Calculated properties

Formula & Case & Functional & Calculated E$_g$ (direct) [eV] \\
\hline
Bi2 Po3 & two-dimensional crystal & HSEsol & 0.992 \\
SiS2 & sheet, two layers, turned 180°, S over a deeper S & MS1 & 2.600 \\